Computed values

Ni3Pd3Cd2 intermetallic (P-3m1), 2:2 superlattice | MACE-MPA-0 (machine-learned potential) | V/N 15.0 Å³ per atom